Calculated properties

[MGGAC] VPt₃(100) surface (space group #11), film 9.4 angstroms in thickness: D(E) averaged from about 0.2 eV below to about 0.2 eV above E_F = 0.819 states/eV per atom
[TASK] RaAgSF (space group P4/nmm), (100) surface, 4.3 Å film: valence band maximum below the vacuum level = 3.7 eV
[r2SCAN] TiIrPdCu (space group F-43m): D(E) averaged from about 0.4 eV below to about 0.4 eV above E_F = 0.359 states/eV per atom
[rMS-RPBEl] Pt2CuGa (space group I4/mmm), neutral Pt vacancy, 32-atom cell, from the pure elements (remark: doubtful: it includes the strain energy of another functional's geometry): formation energy = 1.6 eV
[rMS-RPBEl] CrSbSe3 (space group Pnma), Hg substituting for Sb, 1 in 8 (remark: doubtful: it includes the strain energy of another functional's geometry): energy of substitution = 1.3 eV
[HSE06] Pb₈S₂Te₅Se (space group #10): E_form = -0.5 eV atom⁻¹
[DD-r2SCANH] monoclinic WO3 (space group P21/c), Ni substituting for W (site 2 of 2), 1 in 8: calculated max. energy gap near E_F = 1.984 eV, calculated E_gap (HOMO-LUMO) = 1.984 eV, total spin magnetic moment of the cell = 2 μ_B, maximum spin magnetic moment on a single atom = 0.980 μ_B; vs experiment: undoped WO3 (P21/c): band gap 2.8 eV (approximate)
[TASK] Hf₆CN₅(010) surface (space group #65), film 6.8 angstroms in thickness (remark: doubtful): D(E) averaged from about 0.2 eV below to about 0.2 eV above E_F = 0.153 states/eV per atom
[BEEF-vdW] W₂Mo₂Ni (space group #1): D(E) averaged from about 0.4 eV below to about 0.4 eV above E_F = 1.039 states/eV per atom
[r2SCAN] AgHg₂TlS₄ (space group #121): lattice constant a = 5.940 Å, unit cell dimension c = 11.74 Å
[r2SCAN+SOC] Ir3RhIn4 (space group I4/mmm), (100) surface, 11.4 Å film (remark: doubtful: it includes the strain energy of another functional's geometry): surface energy per unit area = 1.1 J m-2
[LDA] sudovikovite (platinum(IV) selenide), point defect Fe_Pt, 1/9 substitution (remark: doubtful: it includes the strain energy of another functional's geometry): energy of substitution = 0.2 eV
[N12] langasite Ba₃Fe₃Si₂TaO₁₄ (remark: not the ground state): maximum spin magnetic moment on a single atom = 3.800 μ_B
[r2SCAN] Ru₂Co₂CuAl₅(110) surface (space group #123), film 4.2 angstroms in thickness (remark: doubtful: the cells may be in different spin or electronic states, so their differences needn't come from the stated change): surface energy per unit area = 2.1 J m-2
[PBEsol] Y₂Pt₃Cu (space group #194): D(E) averaged from about 0.4 eV below to about 0.4 eV above E_F = 0.427 states/eV per atom, G_H = 68.38 GPa, Young's modulus (Voigt–Reuss–Hill average) = 179.8 GPa, single-crystal elastic constant C11 = 285.3 GPa, single-crystal elastic constant C12 = 105.5 GPa, single-crystal elastic constant C13 = 99.78 GPa
[PET-OMat-S (machine-learned potential)] PtCu₂Al (space group #12): G_H = 40.29 GPa, Young's modulus (Voigt–Reuss–Hill average) = 111.3 GPa, Poisson's ratio (Voigt–Reuss–Hill average) = 0.381, polycrystalline P-wave velocity = 4.401 km/s, transverse wave speed c_T in a polycrystalline solid = 1.929 km/s, Debye characteristic temperature from elastic data = 273.1 K